Simulation summary

compound, space group, system, method, result, experimental value
PbPoS3, R3c, -, HSE, computed smallest valence-to-conduction band separation at the same k-point 1.22 eV, -
ScZr3Te4, P-3m1, (10-10) surface, r²SCAN+rVV10, surface formation energy 0.95 J/m2, -
Ta2V4O9, P-3c1, -, r²SCANh, computed smallest valence-to-conduction band separation at the same k-point 2.18 eV; computed band gap with SOC 2.09 eV; crystal density 7.11 g/cm³; energy relative to competing phases -13 meV/atom, -
InNbO2F, P4/mmm, -, r²SCAN, B0 145 GPa, -
Rb16HgZn4P8, R-3m, -, HSE, net spin moment 0.00 Bohr magnetons per atom, -
BaPdAs2O7, C2/m, -, r²SCAN+rVV10, B0 46 GPa, -
Ge2O3Se, C2, -, HSE, computed smallest valence-to-conduction band separation at the same k-point 3.67 eV; computed band gap with SOC 3.62 eV, -
CuBe2BS4, I-42m, temperature: 300, Boltzmann equation in r²SCAN+rVV10, "average lattice thermal conductivity at 300 K (r2SCAN+rVV10) 23.6 W m⁻¹ K⁻¹; lattice thermal conductivity along the least conductive direction at 300 K (BTE, r2SCAN) 23.05 W m⁻¹ K⁻¹; κL,max/κL,min at 300 K (r2SCAN, BTE) 1.07; mean relative phonon linewidth at 300 K (BTE, r2SCAN) 0.78 %; relative coherence contribution to the lattice thermal conductivity at 300 K (BTE, r2SCAN) 0.76 %", -
AgAuSb2Te2, Cc, "temperature: 600, bands: hse06, carriers: holes, doping: 19", "strained cells' levels (r²SCAN, without spin-orbit coupling)", DP constant for holes 2.6 eV, -
RhBi3, Pnma, -, "Eliashberg theory (on r²SCAN's linear response, with PBEsol's spin-orbit correction)", "r2SCAN electronic specific heat coefficient γ, including any spin-orbit correction 9.27 mJ/(mol K²); anisotropic Migdal–Eliashberg critical temperature Tc (r²SCAN, SOC-corrected where applicable) 2.6 K; electron-phonon coupling constant 0.76; isotropic Eliashberg Tc 2.4 K; superconducting gap variation across the Fermi surface (r2SCAN, SOC-corrected where applicable) 27 %; defect-free London length λL calculated with r2SCAN, including the spin-orbit correction if any 99 nm", "superconducting temperature 3.2 K (NiB3 type, orthorhombic)"
ScAsSe2S, Pnma, -, evGW0, computed band gap 2.26 eV, -
ScTi3B6, Amm2, -, r²SCAN, net spin moment 0.00 Bohr magnetons per atom, -
Fe4Co4GaAl4Si3, P-43m, -, r²SCAN, B0 230 GPa, -
Cu5Co4AlO10, R-3m, -, r²SCAN+U, E_form -1.32 eV per atom, -
Be5Ge2Si3N10, P-4m2, -, HSE, computed band gap 4.61 eV, -
BN, P42/mmc, -, r²SCAN, net spin moment 0.00 Bohr magnetons per atom, -